DFT results

Q: What does OFR2 give for rhombohedral yttrium scandium oxide Y3ScO6 [R-3] (remark: doubtful: it includes the strain energy of another functional's geometry)?
A: The E_form is -3.70 eV per atom.

Task: estimate the r²SCAN result for a (100)-oriented tetragonal ordered Mg0.4Hg0.2Zn0.4Se surface [I-4m2] (4.1 Å film).
Answer: γ_surf 0.34 J/m2